First-principles data

diamond cubic Si (Fd-3m), (Va_{Si}–B_{Si}) defect complex, charge 0, spin 1/2, about Cs symmetry, nucleus: Si with 4 Si at 2.34 to 2.38 Å, 5.94 Å from the atom with the most spin, mean of 2 alike | DD-PBE0 on HSE06 geometries (remark: the isotropic part lacks core polarization) | Si-29 contact hyperfine constant: -18.0 MHz | anisotropic HF interaction constant b for ²⁹Si (defined by A∥ = a + 2b): -3.45 MHz